Simulation summary

With DFT-LDA, we obtain for a neutral Ag-on-Se antisite defect (AgSe) (next to 3 Cr and 1 In) in AgInCr₄Se₈ [No. 216] (28 atoms per supercell, pure elements as reference) (remark: doubtful: it includes the strain energy of another functional's geometry) a formation enthalpy of 2.50 eV.
With GGA-PBEsol, we obtain for a two-dimensional crystal of Bi₂Te₂Se a VBM depth below vacuum of 5.42 eV.